a parallel bilayer of InSe sliding from AbbA BccB to AbbA CaaC stacking, at +2% biaxial strain, sites lettered from the bottom, anions in capitals
functional: r²SCAN+rVV10
remark: not checked against measurements
energy of a shear domain wall (Frenkel-Kontorova model): 0.682 eV/nm
energy of a tensile domain wall (Frenkel-Kontorova model): 1.115 eV/nm
width of a tensile domain wall (Frenkel-Kontorova model): 5.51 nm

a parallel bilayer of MoSe2 sliding from AbA BcB to AbA CaC stacking, at -4% biaxial strain, sites lettered from the bottom, anions in capitals
functional: LDA
remark: not checked against measurements
energy of a shear domain wall (Frenkel-Kontorova model): 1.091 eV/nm
energy of a tensile domain wall (Frenkel-Kontorova model): 1.716 eV/nm
width of a tensile domain wall (Frenkel-Kontorova model): 6.73 nm

2L H-MoTe2 (parallel, AbA BcB → AbA CaC sliding), under a vertical pressure of 0.5 GPa, sites lettered from the bottom, anions in capitals
functional: LDA
remark: not checked against measurements
energy of a shear domain wall (Frenkel-Kontorova model): 1.156 eV/nm
energy of a tensile domain wall (Frenkel-Kontorova model): 1.839 eV/nm
width of a tensile domain wall (Frenkel-Kontorova model): 4.41 nm

α-In2Se3 bilayer whose upper layer (4-fold side down) shifts laterally from BcCaB to CaAbC over an AcBbA lower layer (4-fold side up), under a vertical pressure of 1 GPa, sites lettered from the bottom, anions in capitals
functional: r²SCAN+rVV10
remark: not checked against measurements; a layer's own planes slip at some shifts, so it may keep its form only by symmetry
energy of a shear domain wall (Frenkel-Kontorova model): 0.809 eV/nm
energy of a tensile domain wall (Frenkel-Kontorova model): 1.475 eV/nm
width of a tensile domain wall (Frenkel-Kontorova model): 5.33 nm

anti-aligned bilayer ZrSe2 under interlayer sliding (initial stacking AbC AcB, final stacking AbC BaC), under a vertical pressure of 8 GPa, sites lettered from the bottom, anions in capitals
functional: r²SCAN+rVV10
remark: not checked against measurements
energy of a shear domain wall (Frenkel-Kontorova model): 1.365 eV/nm
energy of a tensile domain wall (Frenkel-Kontorova model): 2.144 eV/nm
width of a tensile domain wall (Frenkel-Kontorova model): 3.35 nm

bilayer of α-In2Se3-type Ga2Se3 (fourfold side up) on α-In2Se3-type Ga2Se3 (fourfold side down) sliding from AbBcA BaCcB to AbBcA CbAaC stacking, sites lettered from the bottom, anions in capitals
functional: optB86b-vdW
remark: not checked against measurements; sensitive to the choice of valence shells
energy of a shear domain wall (Frenkel-Kontorova model): 0.655 eV/nm
energy of a tensile domain wall (Frenkel-Kontorova model): 1.235 eV/nm
width of a tensile domain wall (Frenkel-Kontorova model): 6.64 nm

parallel MoS2 bilayer whose stacking order changes from AbA BcB to AbA CaC as one layer slides over the other, at -4% biaxial strain, sites lettered from the bottom, anions in capitals
functional: rev-vdW-DF2
remark: not checked against measurements; sensitive to the choice of valence shells
energy of a shear domain wall (Frenkel-Kontorova model): 1.025 eV/nm
energy of a tensile domain wall (Frenkel-Kontorova model): 1.637 eV/nm
width of a tensile domain wall (Frenkel-Kontorova model): 7.24 nm

anti-aligned bilayer HfS2 under interlayer sliding (initial stacking AbC AcB, final stacking AbC BaC), under a vertical pressure of 2 GPa, sites lettered from the bottom, anions in capitals
functional: LDA
remark: not checked against measurements
energy of a shear domain wall (Frenkel-Kontorova model): 0.898 eV/nm
energy of a tensile domain wall (Frenkel-Kontorova model): 1.396 eV/nm
width of a tensile domain wall (Frenkel-Kontorova model): 5.45 nm

parallel bilayer of MoSi2N4 sliding from AbBcBbA BcCaCcB to AbBcBbA CaAbAaC stacking, sites lettered from the bottom, anions in capitals
functional: r²SCAN+rVV10
remark: not checked against measurements
energy of a shear domain wall (Frenkel-Kontorova model): 1.647 eV/nm
energy of a tensile domain wall (Frenkel-Kontorova model): 2.762 eV/nm
width of a tensile domain wall (Frenkel-Kontorova model): 12.07 nm

anti-aligned bilayer PtSe2 under interlayer sliding (initial stacking AbC AcB, final stacking AbC BaC), under a vertical pressure of 1 GPa, sites lettered from the bottom, anions in capitals
functional: rev-vdW-DF2
remark: not checked against measurements; sensitive to the choice of valence shells
energy of a shear domain wall (Frenkel-Kontorova model): 1.064 eV/nm
energy of a tensile domain wall (Frenkel-Kontorova model): 1.771 eV/nm
width of a tensile domain wall (Frenkel-Kontorova model): 3.87 nm

anti-aligned bilayer HfSe2 under interlayer sliding (initial stacking AbC AcB, final stacking AbC BaC), under a vertical pressure of 8 GPa, sites lettered from the bottom, anions in capitals
functional: r²SCAN+rVV10
remark: not checked against measurements
energy of a shear domain wall (Frenkel-Kontorova model): 1.425 eV/nm
energy of a tensile domain wall (Frenkel-Kontorova model): 2.230 eV/nm
width of a tensile domain wall (Frenkel-Kontorova model): 3.42 nm

a parallel bilayer of WS2 sliding from AbA BcB to AbA CaC stacking, under a vertical pressure of 8 GPa, sites lettered from the bottom, anions in capitals
functional: LDA
remark: not checked against measurements
energy of a shear domain wall (Frenkel-Kontorova model): 2.109 eV/nm
energy of a tensile domain wall (Frenkel-Kontorova model): 3.341 eV/nm
width of a tensile domain wall (Frenkel-Kontorova model): 3.20 nm

parallel WSe2 bilayer whose stacking order changes from AbA BcB to AbA CaC as one layer slides over the other, at +1% biaxial strain, sites lettered from the bottom, anions in capitals
functional: optB86b-vdW
remark: not checked against measurements; sensitive to the choice of valence shells
energy of a shear domain wall (Frenkel-Kontorova model): 0.921 eV/nm
energy of a tensile domain wall (Frenkel-Kontorova model): 1.442 eV/nm
width of a tensile domain wall (Frenkel-Kontorova model): 6.24 nm

parallel-oriented BN bilayer during a lateral shift of its top layer from Ab Bc to Ab Ca stacking, sites lettered from the bottom, anions in capitals
functional: LDA
remark: not checked against measurements
energy of a shear domain wall (Frenkel-Kontorova model): 0.747 eV/nm
energy of a tensile domain wall (Frenkel-Kontorova model): 1.209 eV/nm
width of a tensile domain wall (Frenkel-Kontorova model): 10.55 nm

bilayer of WSSe (Se-W-S from the bottom) on WSSe (S-W-Se from the bottom) sliding from AbA BcB to AbA CaC stacking, sites lettered from the bottom, anions in capitals
functional: LDA
remark: not checked against measurements
energy of a shear domain wall (Frenkel-Kontorova model): 1.020 eV/nm
energy of a tensile domain wall (Frenkel-Kontorova model): 1.600 eV/nm
width of a tensile domain wall (Frenkel-Kontorova model): 6.51 nm

anti-aligned bilayer SnS2 under interlayer sliding (initial stacking AbC AcB, final stacking AbC BaC), under a vertical pressure of 1 GPa, sites lettered from the bottom, anions in capitals
functional: optB86b-vdW
remark: not checked against measurements; sensitive to the choice of valence shells
energy of a shear domain wall (Frenkel-Kontorova model): 0.927 eV/nm
energy of a tensile domain wall (Frenkel-Kontorova model): 1.502 eV/nm
width of a tensile domain wall (Frenkel-Kontorova model): 4.55 nm